{"compound": "CdF2 (111) contacted by TbMg (100), lattice match 3", "method": "r2SCAN+rVV10 with HSE06 band edges", "remark": "this method failed a lab check: a barrier's change between two metals on one substrate; 4f levels left out", "φBn [eV]": 0.0124, "φBp [eV]": 5.21}
{"compound": "Ti8C5 (0001) on an AlN (0001)A substrate, lattice match 2", "method": "r2SCAN+rVV10", "minimum interfacial distance [angstrom]": 1.95, "interface dipole barrier [eV]": -0.683}